| crystal | symmetry | theory | CIE L* | CIELAB a* | CIE 1976 b* coordinate | chroma in the CIE L*a*b* colour space |
|---|---|---|---|---|---|---|
| intermetallic Y₄ZnIn | P4/mmm | DFT (r2SCAN) | 75 | 2 | 1 | 2 |